Computed values

At the DFT-r2SCAN level, CaPtSi in No. 198 shows a density of states at the Fermi level with spin-orbit coupling of 0.17 per eV per atom and a spin-orbit-corrected cohesive energy E_coh of 5.01 eV atom⁻¹. At the DFT-r2SCAN level, Ti3TaIn2 in No. 164 shows a density of states at the Fermi level with spin-orbit coupling of 0.72 per eV per atom.